DFT results

- the reaction SiCl3F* → SiCl2F* + Cl* on Si-terminated NbSi2(10-12): rev-vdW-DF2 (remark: this method missed its lab check) activation barrier from the adsorbed reactant 0.52 eV, energy of the transition state relative to the gas-phase reactant 0.13 eV
- the intermediate in the aqueous cleavage of the Si-C bond of Si(CH3)2(OH)-CH3 (a cluster model of a low-k organosilicate) by HF, 3 further explicit waters, etchant at 1 mol/L, dissociative path; at this point: with the bond broken and nothing in its place: B3LYP-D4/C-PCM Si-C distance (bond to the leaving group) 2.974 Å
- phosphorus–chromium neutral-atom pair in isolation, lowest-lying state found, central collision (b = 0), energy in the centre-of-mass frame: scalar-relativistic LDA (remark: not checked against measurements) distance of closest approach (at 1 eV) 1.557 Å, distance of closest approach (at 3 eV) 1.493 Å, distance of closest approach (at 10 eV) 1.349 Å, distance of closest approach (at 30 eV) 1.142 Å, distance of closest approach (at 100 eV) 0.901 Å, distance of closest approach (at 300 eV) 0.683 Å
- transition state in the aqueous oxidation of the Si-Si bond of SiH(SiH3)2-SiH3 (a cluster model of silicon) by H2O2 with H3O⁺, 3 further explicit waters, etchant at 1 mol/L, its parts already together, one-step oxidation; at this point: 2 Si-O bonds form, Si-Si breaks, O-O breaks and 2 H transfers: ωB97M-V/SMD//B3LYP-D4 Si-Si Wiberg bond order (bond to the leaving group) 0.76, intrinsic atomic orbital charge on the central Si 0.03 e, intrinsic atomic orbital charge on the leaving Si 0.55 e, Si-O Wiberg bond order (forming bond) 0.15
- Td-niobium iridium tetratelluride (space group Pmn21, no. 31), r²SCAN geometry, a < b < c setting: r2SCAN with spin–orbit coupling + Boltzmann transport with a constant mean free path (remark: not checked against measurements; without dispersion, so weakly bound layers or chains may lie too far apart; its Fermi surface is small, so slight doping could change this greatly) transverse orbital magnetoresistance Δρ/ρ (averaged over three axes, with field times mean free path at 100 T nm) 4.7 %, transverse orbital magnetoresistance Δρ/ρ (averaged over three axes, with field times mean free path at 1000 T nm) 130 %, longitudinal orbital magnetoresistance Δρ/ρ (averaged over three axes, with field times mean free path at 100 T nm) 1.4 %, longitudinal orbital magnetoresistance Δρ/ρ (averaged over three axes, with field times mean free path at 1000 T nm) 13 %
- elemental silicon (Si), complex formed by a substitutional selenium atom and a lattice vacancy, charge -1, spin 1/2, about Cs symmetry, nucleus: Si with 4 Si at 2.36 to 2.40 Å, 4.12 Å from the atom with the most spin, mean of 2 alike: HSE06 hybrid DFT (remark: sensitive to the k-mesh; rough, as it's sensitive to the k-mesh; the isotropic part lacks core polarization) isotropic ²⁹Si hyperfine coupling a -31.5 MHz, axial ²⁹Si hyperfine coupling b (A∥ = a + 2b) -3.98 MHz
- amorphous InGaZnO4 with a low mass density of 4.75 g cm⁻³, In atom (neighbours O at 2.03, 2.08, 2.10, 2.27 and 2.34 Å; nearest metal Zn at 2.93 Å; 2.61 Å from the defect) at interstitial H (charge +1; as a hydroxyl; nearest metals In at 2.6 Å, In at 2.6 Å, In at 3.0 Å, Ga at 3.0 Å and Zn at 3.3 Å): r2SCAN meta-GGA (remark: not checked against measurements; a learned potential made the glass; without the cell's charged background, about 0.2 eV higher per unit of positive charge; with the core hole its sign may differ) initial-state In 1s binding-energy shift (relative to its element's mean in the defect-free film) 0.11 eV, initial-state In 1s binding-energy shift (relative to the same atom without the defect) 0.43 eV
- zinc-blende SiGe (space group F-43m), vacancy of Si, an ordered alloy, charge +1, spin 1/2, about C3v symmetry, nucleus: Ge with 3 Si at 2.40 to 2.42 Å, 3.78 Å from the atom with the most spin, mean of 3 alike: HSE06 hybrid DFT (remark: sensitive to the k-mesh) net spin on the atom (in its Voronoi cell) 0.045 electrons, net s spin on the atom (in its PAW sphere) 0.006 electrons, net p spin on the atom (in its PAW sphere) 0.017 electrons, net d spin on the atom (in its PAW sphere) 0.001 electrons
- OH-terminated amorphous Al2O3 (7.2 OH nm⁻²), S atom (bonded to O and Al of the surface; accepting an H bond from O) of reacted atomic S (turned into HOS (with OH from the slab, on Al)), surface concentration Γ = 0.90 nm⁻²: r2SCAN ΔSCF on r2SCAN+rVV10 geometries (remark: not checked against measurements; one small patch, and a learned potential made the glass; the surface is metastable, as it has a lower form; other products may be lower) initial-state part of the S 2p3/2 shift (relative to S bonded to 2 H in gaseous H2S) 0.05 eV
- clean C54-TiSi2(001), C atom (in C2H6Ga; bonded to 3 H and Ga, and to Ti of the surface; one of 2 alike) of reacted GaMe3 (split into C2H6Ga (on Si and Ti) and CH3 (on Si and Ti)), surface concentration Γ = 0.64 nm⁻²: r2SCAN ΔSCF on r2SCAN+rVV10 geometries (remark: not checked against measurements; the thin slab distorts; the surface is metastable, as it has a lower form; other products may be lower) core-level C 1s binding-energy shift (relative to C bonded to 3 H and Ga in gaseous GaMe3, after adding the adsorbate-free surface's work function) -1.35 eV, initial-state part of the C 1s shift (relative to C bonded to 3 H and Ga in gaseous GaMe3, after adding the adsorbate-free surface's work function) 1.16 eV, final-state (screening) part of the C 1s shift (relative to C bonded to 3 H and Ga in gaseous GaMe3, after adding the adsorbate-free surface's work function) -2.51 eV
- elemental ruthenium (Ru) (space group P63/mmc, no. 194), Ag impurity on the (0001) surface, silver replacing a surface-layer ruthenium atom in the middle of the terrace, one solute per 8.1 Å of step, for the close-packed B step with a triangular microfacet on unreconstructed vicinal (01-19), terraces of mean width 10.5 Å separated by alternating A and B steps: DFT (PBEsol) height above the unrelaxed terrace 0.30 Å, shortest Ag-Ru distance 2.78 Å
- tetragonal (P42/nmc) Hf0.5Zr0.5O2 with Ge on 6.25% of the cation sites and uncompensated vacancies on 1.56% of the O sites, stress-free, one quasi-random Hf15Zr15Ge2O63 cell: r2SCAN+rVV10 (remark: this method missed its lab check; the tetragonal cell is distorted, and is tetragonal only on average) energy relative to the polar Pca21 phase 1.8 meV per formula unit
- clean W(110), reaction Hf(NMe2)4 → C8H23HfN4* + H* (by C-H scission; Hf(NMe2)4 = tetrakis(dimethylamido)hafnium) at a full inhibitor layer of p-toluidine (bound by toluidine → C7H8N* + ½ H2; 2.0 per nm²), less one molecule per cell,, 10 Pa gas pressure, 1.48 nm² cell: transition-state theory on r2SCAN+rVV10 (remark: not checked against measurements; with estimated vibrations) Arrhenius activation energy of the reaction from the adsorbed state (250 °C) 0.36 eV, log10 of the prefactor of the reaction from the adsorbed state in s⁻¹ (250 °C) 13.1, log10 of the rate constant of the reaction from the adsorbed state in s⁻¹ (250 °C) 9.7, log10 of the reverse rate constant in s⁻¹ (250 °C) -1.3, log10 of the reaction probability per collision (250 °C) -2.1
- Br in place of one N atom in the top plane of the TiN(100) surface, Br relaxes off the site: rev-vdW-DF2 (remark: this method missed its lab check on pure metals) substitution energy (Br taken from gaseous HBr minus ½ H2, N returned to gaseous NH3 minus 3/2 H2) -0.43 eV, segregation energy (from the like site 4.3 Å deep, negative if this site is favored) -6.90 eV
- amorphous InGaZnO_x (In/Ga/Zn molar ratio 4/2/3), O atom (bonded to 3 In at 2.06 to 2.12 Å), undefected host, quenched structure no. 4: r2SCAN with semicore states (remark: such values missed their lab check; a learned potential made the glass) quadrupole coupling C_Q of ¹⁷O 5.23 MHz
- the bcc Mo(110) / 12.5 Cl atoms per nm² / bcc Mo(110) junction, listed from the bottom up, close-packed rows parallel: PBEsol + Landauer transport (remark: the same calculation in r2SCAN missed its lab check on sharp joins of pure metals; an idealized interface; tunneling, so only an order of magnitude) specific resistance 149 fΩ m², mean electron reflection probability 99.4 %, Landauer conductance per area 0.006686 ×10¹⁵ S/m²